Simulation summary

With r2SCAN on HSE06 geometries, we obtain for Hg_Sn in rutile SnO2 (No. 136) (charge -1, spin 1/2, about C2h symmetry, nucleus: Hg with 6 O at 2.14 to 2.31 Å, part of the defect and with the most spin) (remark: the isotropic part lacks core polarization) an isotropic ¹⁹⁹Hg hyperfine coupling a of -1197 MHz and an anisotropic ¹⁹⁹Hg hyperfine constant b (A∥ = a + 2b) of -161 MHz.